Crystal	Symmetry	Case	Functional	Remark	Result
monoclinic KMgCdInSe2S2	C2, No. 5	-	r²SCAN+D3(BJ)	-	static dielectric constant κ 8.4
tetragonal intermetallic AgCu7	P4/mmm, No. 123	-	EAM (force field)	-	bulk modulus K 114 GPa
tetragonal yttrium platinum phosphide (YPt3P)	P4mm, No. 99	-1% biaxial strain in the (001) plane	r²SCAN	-	(001) out-of-plane strain 0.817 %
orthorhombic Bi4TeSO12	C222, No. 21	-	PBEsol+D3(BJ)	doubtful: it includes the strain energy of another functional's geometry	formation energy per atom -1.32 eV atom⁻¹
tetragonal ordered Ba0.75Ca0.25HN	I4mm, No. 107	-	PBEsol	-	formation energy per atom -0.68 eV atom⁻¹
orthorhombic ordered Mg0.5Zn0.5S0.75Te0.25	Amm2, No. 38	at 1 GPa	HSE06	without LO-TO splitting	highest optical phonon frequency at Γ 391 cm-1
tetragonal ordered Mg0.5Zn0.5Hf0.25Zr1.75	I4mm, No. 107	-	r²SCAN	-	aggregate compressional wave velocity VP 4.617 km s⁻¹; transverse wave speed cT in a polycrystalline solid 2.526 km s⁻¹; Debye temperature derived from elastic moduli 300.3 K
tetragonal ordered AlAs0.5Sb0.5	I-42d, No. 122	-	HSE06	-	theoretical band gap 1.85 eV
cubic intermetallic V6IrGa	Pm-3, No. 200	-	HISS	-	volume 13.1 Å³ per atom
RbCa2O6I	R-3	-	SevenNet-l3i5 (machine-learned potential)	-	Voigt–Reuss–Hill shear modulus 32.58 GPa; Young's modulus E in the Hill approximation 82.93 GPa; single-crystal elastic constant C11 116.9 GPa; single-crystal elastic constant C12 48.56 GPa; single-crystal elastic constant C13 24.29 GPa; single-crystal elastic constant C33 120.5 GPa
tetragonal ordered MgSn0.5Si0.5As2	I-4, No. 82	-	SevenNet-l3i5 (machine-learned potential)	-	formation energy per atom -0.32 eV atom⁻¹
Sc2TiAl	Fm-3m	-	PET-OMat-S (machine-learned potential)	-	lowest zone-centre optic mode frequency (negative when imaginary) 162.9 cm-1
tetragonal intermetallic Mn5Al	P4/mmm, No. 123	-	r²SCAN+SOC	doubtful: the run may have ended in a false, metastable or unconverged electronic or spin state	density of states within about 0.2 eV of the Fermi energy 0.725 states/eV per atom; largest local magnetic moment (spin contribution) 3.534 μ_B; max. abs. orbital moment on a single atom 0.004 μ_B
Ta2Nb2CN	P3m1	-	PET-MAD-S 1.6 (machine-learned potential)	without LO-TO splitting	highest optical phonon frequency at Γ 599 cm-1
orthorhombic intermetallic V3Cr4W5	Imm2, No. 44	-	HSE06	-	theoretical band gap 0.00 eV
triclinic CaMg3As2N6	P1, No. 1	-	PBEsol	without LO-TO splitting	highest optical phonon frequency at Γ 843 cm-1